Computed values

With DFT (r2SCAN), we obtain for ErIrGe2 (Immm) an interband imaginary permittivity ε″ at 3 eV of 14 and an interband imaginary permittivity ε″ at 5 eV of 11.
Calculations on La4Ag3Ga (P4/mmm) with DFT (r2SCAN) yield an interband imaginary permittivity ε″ at 0.5 eV of 68, an interband imaginary permittivity ε″ at 0.75 eV of 41, an interband imaginary permittivity ε″ at 1 eV of 35, an interband imaginary permittivity ε″ at 1.25 eV of 28, an interband imaginary permittivity ε″ at 1.5 eV of 21 and an interband imaginary permittivity ε″ at 2 eV of 14.
With r²SCAN+rVV10, we obtain for CuAu2InTe4 (I-42m) an interband imaginary permittivity ε″ at 0.5 eV of 23, an interband imaginary permittivity ε″ at 0.75 eV of 16, an interband imaginary permittivity ε″ at 1 eV of 15, an interband imaginary permittivity ε″ at 1.25 eV of 7.5, an interband imaginary permittivity ε″ at 1.5 eV of 3.7 and an interband imaginary permittivity ε″ at 2 eV of 3.2.
Calculations on Sc3NiPd (P21/m) with DFT (r2SCAN) yield an interband imaginary permittivity ε″ at 3 eV of 12 and an interband imaginary permittivity ε″ at 5 eV of 8.2.
With r²SCAN+rVV10, we obtain for Bi2Cu2InO4Se2 (I4/mmm) an interband imaginary permittivity ε″ at 3 eV of 3.3 and an interband imaginary permittivity ε″ at 5 eV of 7.6.
Calculations on CoNi7 (P-6m2) with DFT (r2SCAN) yield an interband imaginary permittivity ε″ at 0.5 eV of 58, an interband imaginary permittivity ε″ at 0.75 eV of 33, an interband imaginary permittivity ε″ at 1 eV of 33, an interband imaginary permittivity ε″ at 1.25 eV of 36, an interband imaginary permittivity ε″ at 1.5 eV of 34 and an interband imaginary permittivity ε″ at 2 eV of 24.
Calculations on Sc4BCl6 (Pbam) with DFT (r2SCAN) yield an interband imaginary permittivity ε″ at 0.5 eV of 1.9, an interband imaginary permittivity ε″ at 0.75 eV of 0.25, an interband imaginary permittivity ε″ at 1 eV of 0.64, an interband imaginary permittivity ε″ at 1.25 eV of 0.43, an interband imaginary permittivity ε″ at 1.5 eV of 2.0 and an interband imaginary permittivity ε″ at 2 eV of 7.1.
Calculations on Sc2Ni6C (Fm-3m) with DFT (r2SCAN) yield an interband imaginary permittivity ε″ at 3 eV of 15 and an interband imaginary permittivity ε″ at 5 eV of 10.